Simulation summary

r2SCAN meta-GGA run on EuNi2 [Fd-3m] finished: interband ε2 (3 eV) = 15, interband ε2 (5 eV) = 7.9
HSE06 hybrid DFT run on CsTlGeS3 [P-1] finished: calculated band gap = 2.6 eV
r2SCAN meta-GGA run on Y2Mo4Cu3C3 [C2/c] finished: states at the Fermi level = 0.50 per eV per atom
r2SCAN meta-GGA run on CaRu2GeP [I4mm] finished: formation energy = -0.8 eV per atom
r2SCAN meta-GGA run on Ba3Ti2S7 [I4/mmm] finished: mean Bader charge (Ba) = 1.52 e, mean Bader charge (Ti) = 1.88 e, mean Bader charge (S) = -1.19 e
HSE06 hybrid DFT run on CrSnF4 [C2/c] finished: sizes of the largest moments within atomic spheres (Cr) = 3.15 μB
r2SCAN meta-GGA run on Ca2Pd3CuSb4 [P-4m2] finished: states at the Fermi level per eV per atom of its element (Ca 3d) = 0.19, states at the Fermi level per eV per atom of its element (Pd 4d) = 0.25, states at the Fermi level per eV per atom of its element (Cu 3d) = 0.13, states at the Fermi level per eV per atom of its element (Sb 5s) = 0.044, states at the Fermi level per eV per atom of its element (Sb 5p) = 0.42
r2SCAN+rVV10 shifted to the HSE06 gap run on BaMgBiI [R-3m] finished: calculated onset above band gap = 0.23 eV, onset of direct absorption at 10 per μm = 2.45 eV, direct absorption at 589 nm = 3.4 per μm, efficiency of an ideal solar cell 0.5 μm thick by direct absorption = 20.4 %